First-principles data

GGA-PBEsol run on CoNi6Sb in P4/mmm finished: mean density of states in a window of roughly ±0.4 eV centred on E_F = 1.168 states/eV per atom, spin polarisation near the Fermi level = -56.09 %, largest single-site spin moment (m_max) = 1.883 μB
vdW-DF2 run on Mn2MgCl6 in C2/m, monoclinic (remark: not the ground state; doubtful) finished: harmonic mean of the directional hole effective masses = 3.027 m₀
DFT-LDA run on Au5CuSn6 in P-31m, (10-10) surface, 12.9 Å film finished: γ_surf = 1.03 J/m²
PET-MAD-S 1.6 (machine-learned potential) run on Mo7Ta in R-3m, rhombohedral, tungsten atom occupying a molybdenum lattice site (W_Mo) (site 2 of 4), substituted fraction x = 1/28 finished: energy of substitution = 0.04 eV